Simulation summary

Calculations on a Sb dopant on a Mn site (site 2 of 2) in Bi₂MnS₄ (space group P1̄, #2) (1 in 4) with DFT (PBEsol) (remark: not the ground state; doubtful: it relaxed to a cell whose proportions differ from the given one's by over 8%) yield a theoretical energy gap between occupied and unoccupied states of 0.000 eV. Calculations on Fe substituting for Mn in MnI4 (space group P-1) (1 in 6) with r²SCAN+rVV10 (remark: doubtful: the moment doesn't fit the electron count, so bands are partly filled on this k-mesh) yield a theoretical energy gap between occupied and unoccupied states of 0.000 eV. Calculations on As₂BaCa (space group P6̄m2, #187) with r²SCAN-L yield a theoretical energy gap between occupied and unoccupied states of 0.131 eV. With r2SCAN meta-GGA, we obtain for a Si dopant on a Ga site (site 1 of 4) in Al₃As₆Ga₄Sb (space group R3m, #160) (1 in 12) a theoretical energy gap between occupied and unoccupied states of 0.000 eV. With HSEsol, we obtain for an Au dopant on an Ag site (3-fold site) in Ag₂BiO₃ (space group Pnn2, #34) (1 in 8) a theoretical energy gap between occupied and unoccupied states of 2.060 eV. Calculations on neutral Cu in an interstitial position in AlAs₄In₅Sb₂ (space group P1, #1) (24-atom cell) with HSE06 hybrid DFT yield a theoretical energy gap between occupied and unoccupied states of 0.000 eV. Calculations on the neutral O vacancy (site 2 of 3) in NaO₆RuSr₂ (space group P2₁/c, #14) (40-atom cell) with HSE06 hybrid DFT yield a theoretical energy gap between occupied and unoccupied states of 0.677 eV, a M_tot per cell of 6 Bohr magnetons and a highest spin moment of any atom of 1.134 Bohr magnetons. With evGW0@r²SCAN, we obtain for a vanadium dopant on an Al site in wurtzite aluminium nitride (space group P6₃mc, #186) (1 in 36) a theoretical energy gap between occupied and unoccupied states of 3.117 eV.